Simulation summary

Compound, Symmetry, Method, Result
Ca3Ru2O7, P2/c, r2SCAN, nearest neighbours (Ru–O) 1.96 Å; nearest neighbours (Ca–O) 2.27 Å
LiW6CCl18, P1, r2SCAN+U, nearest neighbours (W–C) 2.22 Å; nearest neighbours (W–Cl) 2.38 Å; nearest neighbours (Li–Cl) 2.54 Å
TlMnVS3, Cmcm, r2SCAN, nearest neighbours (Mn–S) 2.28 Å; nearest neighbours (V–S) 2.51 Å; nearest neighbours (Tl–S) 3.24 Å
Na2ReO3, P6_3/mcm, r2SCAN, nearest neighbours (Re–O) 1.81 Å; nearest neighbours (Na–O) 2.41 Å
FeOF, P2_1, r2SCAN+U, nearest neighbours (Fe–O) 1.86 Å; nearest neighbours (Fe–F) 2.05 Å
NiV2(PO4)3, P-1, r2SCAN+U, nearest neighbours (P–O) 1.50 Å; nearest neighbours (V–O) 1.86 Å; nearest neighbours (Ni–O) 2.09 Å
AgCoTeO6, Cc, r2SCAN+U, nearest neighbours (Co–O) 1.81 Å; nearest neighbours (Te–O) 1.93 Å; nearest neighbours (Ag–O) 2.16 Å
FrScPo2, P63/mmc, r2SCAN+rVV10, nearest neighbours (Sc–Po) 3.05 Å; nearest neighbours (Fr–Po) 3.87 Å
C10H8Au2Br6N2, C2/c, r2SCAN+rVV10, nearest neighbours (H–C) 1.08 Å; nearest neighbours (N–C) 1.33 Å; nearest neighbours (N–Au) 2.08 Å; nearest neighbours (Au–Br) 2.41 Å
Y2Pd3AuGe4, P-4m2, r2SCAN, nearest neighbours (Pd–Ge) 2.40 Å; nearest neighbours (Au–Ge) 2.57 Å; nearest neighbours (Y–Ge) 3.21 Å
Sr3SnBr8, C222, r2SCAN+rVV10, nearest neighbours (Sn–Br) 2.98 Å; nearest neighbours (Sr–Br) 3.02 Å
Ca2Ir2Si2C, C2/m, r2SCAN, nearest neighbours (Ir–C) 1.87 Å; nearest neighbours (Ir–Si) 2.42 Å; nearest neighbours (Ca–C) 2.66 Å
Ba2SnAs2, P2_1/c, r2SCAN+rVV10, nearest neighbours (Sn–As) 2.59 Å; nearest neighbours (Ba–As) 3.23 Å
Y2RuAl, P4/mmm, r2SCAN, nearest neighbours (Y–Ru) 2.96 Å; nearest neighbours (Y–Al) 3.13 Å
Ca2Fe2C3, C2/m, r2SCAN, nearest neighbours (Fe–C) 1.74 Å; nearest neighbours (Ca–C) 2.49 Å
Y8FeAg2, C2/m, r2SCAN, nearest neighbours (Y–Ag) 2.88 Å; nearest neighbours (Y–Fe) 2.95 Å